TiRuAgAl (#216) / GGA-PBEsol (remark: doubtful: it includes the strain energy of another functional's geometry) / ΔH_f: -0.33 eV per atom
MoCd₃ (#221) / PET-OMat-S (machine-learned potential) / ΔH_f: 0.34 eV per atom
LiYAuP₂ (#47) / PET-OMAD-S (machine-learned potential) / ΔH_f: -0.85 eV per atom
ordered Y₃Ga₀.₅Al₀.₅N₄ (#156) / MACE-MPA-0 (machine-learned potential) / ΔH_f: -1.36 eV per atom
RuSTe (#8) / PET-OMat-S (machine-learned potential) / ΔH_f: -0.23 eV per atom
MgGeO₃ (#8) / GGA-PBE / ΔH_f: -1.94 eV per atom; vs experiment: MgGeO3 (phase not stated): formation enthalpy -1208.3 kJ/mol, or -2.5046 eV/atom (298 K)
ordered GaP₀.₂₅Sb₀.₇₅ (#38) / PET-OMat-S (machine-learned potential) / ΔH_f: -0.16 eV per atom
VMoO₅ (#107) / revPBE (remark: doubtful: it includes the strain energy of another functional's geometry) / ΔH_f: -1.92 eV per atom
ordered AlP₀.₅Sb₀.₅ (#156) / RPBE / ΔH_f: -0.33 eV per atom
ordered Al₀.₅In₀.₅CuO₂ (#10) / GGA-PBE / ΔH_f: -1.55 eV per atom
AgNi₄In (#187) / MACE-MPA-0 (machine-learned potential) / ΔH_f: 0.18 eV per atom
HfMoSe₄, two-dimensional crystal / vdW-DF-cx / ΔH_f: -0.76 eV per atom
AuScCl₄ (#12) / PBE+D3(BJ) / ΔH_f: -1.40 eV per atom
TaPtS₄ (#10) / r2SCAN+rVV10 (remark: doubtful: it includes the strain energy of another functional's geometry) / ΔH_f: -0.75 eV per atom
ordered Ga₀.₂In₀.₈P₀.₈As₀.₂ (#160) / WC / ΔH_f: -0.21 eV per atom
Ga₃Nb₃N₈ (#6) / GGA-PBE / ΔH_f: -0.57 eV per atom